Simulation summary

GaPt7Ca2As3 (I-4m2) by r²SCAN -> N(EF) including spin-orbit coupling 0.31 per eV per atom
Au3CuY4 (Pmm2) by r²SCAN -> N(EF) including spin-orbit coupling 0.70 per eV per atom
InPtPd6 (C2/m) by r²SCAN -> N(EF) including spin-orbit coupling 1.00 per eV per atom
Rh4NiW3 (I4/mmm) by r²SCAN -> N(EF) including spin-orbit coupling 0.64 per eV per atom, cohesive energy with SOC 6.19 eV atom⁻¹
Zr2AuIn (P4/mmm) by r²SCAN -> N(EF) including spin-orbit coupling 0.77 per eV per atom
L11 silver antimony telluride by r2SCAN+rVV10 -> N(EF) including spin-orbit coupling 0.25 per eV per atom
IrBa4Se (C2/m) by r2SCAN+rVV10 -> N(EF) including spin-orbit coupling 0.49 per eV per atom
Co2NiIrGa4 (R-3m) by r²SCAN -> N(EF) including spin-orbit coupling 0.24 per eV per atom